Computed values

## Sc3Ti5N8 (R-3m)
PBEsol results
electronic density of states near the Fermi level (within about 0.4 eV): 0.344 states/eV per atom

## Ru7Rh5 (P3m1), Fe_Rh center (site 4 of 5), doped with 20% iron
HSE06 results
remark: doubtful: the cells may be in different spin or electronic states, so their differences needn't come from the stated change
electronic density of states near the Fermi level (within about 0.4 eV): 0.750 states/eV per atom
spin polarization ratio near the Fermi energy: -5.11 %
total magnetic moment per cell: 3.27 Bohr magnetons

## ordered Sc3In0.25Al0.75 (P4/mmm), Tl_Al center (site 2 of 2), site fraction 1/6
r2SCAN+SOC results
electronic density of states near the Fermi level (within about 0.4 eV): 1.333 states/eV per atom

## lanthanum aluminum germanide (P-6m2)
PBEsol results
electronic density of states near the Fermi level (within about 0.4 eV): 0.306 states/eV per atom

## NbSeI (F-43m)
r2SCAN+SOC results
electronic density of states near the Fermi level (within about 0.4 eV): 0.663 states/eV per atom

## Hf2Ta5MoC6 (P1)
r2SCAN+SOC results
electronic density of states near the Fermi level (within about 0.4 eV): 0.263 states/eV per atom

## AuTlSb (Pna21), Pb substituting for Tl (site 2 of 2), 1 in 8
optB88-vdW results
electronic density of states near the Fermi level (within about 0.4 eV): 0.347 states/eV per atom

## TiMoN2 (P6_3/mmc)
rSCAN results
electronic density of states near the Fermi level (within about 0.4 eV): 0.416 states/eV per atom

## Mg2Sc2Ir4B (I4/mmm), Cd substituting for Mg, 1 in 8
HSE06 results
electronic density of states near the Fermi level (within about 0.4 eV): 0.194 states/eV per atom

## Cu2GeSSe2 (Cm)
SG4 results
electronic density of states near the Fermi level (within about 0.4 eV): 0.242 states/eV per atom

## HfSnSe2Te2 (P-3m1), Bi_Hf center, site fraction 1/4
OFR2 results
electronic density of states near the Fermi level (within about 0.4 eV): 0.241 states/eV per atom

## TaW4N5 (P-6m2), neutral V_Ta center, cell size N_atoms = 40
vdW-DF-cx results
electronic density of states near the Fermi level (within about 0.4 eV): 0.418 states/eV per atom

## W (Im-3m), Bi substituting for W, 1 in 32
LDA results
electronic density of states near the Fermi level (within about 0.4 eV): 0.519 states/eV per atom

## C15 lanthanum dialuminide
HSE03 results
electronic density of states near the Fermi level (within about 0.4 eV): 0.504 states/eV per atom

## Sr2Au3Zn4Al (C222), Ga substituting for Au (5-fold site), 1 in 9
optB88-vdW results
electronic density of states near the Fermi level (within about 0.4 eV): 0.443 states/eV per atom

## ordered Sn0.3125Ge0.6875 (Cm)
HSE12 results
electronic density of states near the Fermi level (within about 0.4 eV): 0.035 states/eV per atom

## Ca2Rh4InSb3 (C222), Bi_Sb center (4-fold site), site fraction 1/9
N12 results
electronic density of states near the Fermi level (within about 0.4 eV): 0.619 states/eV per atom

## SrCuGe (P-6m2), neutral He interstitial, 24-atom cell
r2SCAN+D3(BJ)-ATM+SOC results
remark: doubtful
electronic density of states near the Fermi level (within about 0.4 eV): 0.502 states/eV per atom

## Sr2IrCu3Ga4 (P-4m2)
BEEF-vdW results
electronic density of states near the Fermi level (within about 0.4 eV): 0.495 states/eV per atom

## Co6ZrSi4 (P-6m2)
LDA results
electronic density of states near the Fermi level (within about 0.4 eV): 0.656 states/eV per atom

## V3W5 (Im-3m), Mo substituting for W (next to 8 W), 1 in 20
HSE12s results
electronic density of states near the Fermi level (within about 0.4 eV): 0.535 states/eV per atom

## YSc2Zn (P4/mmm), Mg_Zn center, site fraction 1/8
PBEsol results
electronic density of states near the Fermi level (within about 0.4 eV): 1.281 states/eV per atom

## Mg3Ga13 (Amm2), neutral Mg vacancy (next to 10 Ga and 2 Mg), 32-atom cell
r2SCAN results
remark: doubtful
electronic density of states near the Fermi level (within about 0.4 eV): 0.387 states/eV per atom

## Zr3Pd2In (P4/mmm)
r2SCAN results
electronic density of states near the Fermi level (within about 0.4 eV): 0.862 states/eV per atom

## Ag12Zn3Ga (P4/mmm), neutral Ag-on-Zn antisite (site 1 of 2), 32-atom cell
GAM results
electronic density of states near the Fermi level (within about 0.4 eV): 0.270 states/eV per atom

## TiIrGa5 (P4/mmm), Si_Ga center (11-fold site), doped with 10% silicon
r2SCAN results
electronic density of states near the Fermi level (within about 0.4 eV): 0.403 states/eV per atom

## Hf5ZrC3N3 (P3m1), Mo substituting for Hf (site 3 of 5), 1 in 15
HSE06 results
electronic density of states near the Fermi level (within about 0.4 eV): 0.177 states/eV per atom

## PbSi5Ge6 (P3m1), P_Ge center (site 2 of 6), site fraction 1/18
HSE06 results
electronic density of states near the Fermi level (within about 0.4 eV): 0.165 states/eV per atom

## AgSeO3, two-dimensional (2D) nanosheet
r2SCAN results
electronic density of states near the Fermi level (within about 0.4 eV): 0.441 states/eV per atom

## Mn2Ag2AlS6 (C2/m)
PBEsol results
electronic density of states near the Fermi level (within about 0.4 eV): 0.377 states/eV per atom
spin polarization ratio near the Fermi energy: -86.86 %
arithmetic mean of the Voigt and Reuss shear moduli: 15.47 GPa
Young's modulus (Voigt–Reuss–Hill average): 42.84 GPa
highest spin moment of any atom: 2.382 Bohr magnetons
Poisson's ratio (Hill): 0.385

## TiMnRh2 (P4/mmm), neutral Mn_Rh center, cell size N_atoms = 32
r2SCAN results
electronic density of states near the Fermi level (within about 0.4 eV): 0.359 states/eV per atom
spin polarization ratio near the Fermi energy: -9.91 %
total magnetic moment per cell: 42.33 Bohr magnetons
highest spin moment of any atom: 4.138 Bohr magnetons

## HfTa3V4C8 (Pm), neutral v_C center (site 7 of 8), cell size N_atoms = 32
PBEsol results
electronic density of states near the Fermi level (within about 0.4 eV): 0.441 states/eV per atom